Simulation summary

| compound | symmetry | method | remark | result |
|---|---|---|---|---|
| Al2TlMn | I4/mmm, No. 139 | PET-OMat-S (machine-learned potential) | not the ground state | formation energy per atom 0.24 eV atom⁻¹ |
| Zn2MgSe3 | Cm, No. 8 | WC | - | V/N 24.2 Å3/atom |